Simulation summary

At the HSE06 (partly with r2SCAN force constants) + T-matrix and Boltzmann transport level, a molybdenum substitutional on hafnium (Mo_Hf) in monoclinic hafnium oxide (charge state +2, free-carrier scattering neglected, defect concentration 1 × 10²⁰ cm⁻³, directionally averaged) (remark: the same calculation in r2SCAN missed its lab check on dopants that give free carriers; the defect's scattering is probably a little low; the host's anharmonic force constants fit less well than usual) shows a loss of lattice thermal conductivity (LTC) at 300 K of 12 % and an added lattice thermal resistivity Δ(1/κ_L) at 300 K of 11 m K/kW.